Simulation summary

Calculations on La4Ga2Sn5 (P2/m) with DFT-r2SCAN yield a volumetric mass density of 6.81 g/cc, an energy above the convex hull of competing phases of 10 meV/atom, an atomization energy per atom of 4.24 eV per atom and a D(E_F) of 0.30 per eV per atom.
Calculations on PdNb3 (No. 65) with DFT-r2SCAN yield a volumetric mass density of 9.35 g/cc, an energy above the convex hull of competing phases of 16 meV/atom, an atomization energy per atom of 6.02 eV per atom and a D(E_F) of 0.80 per eV per atom.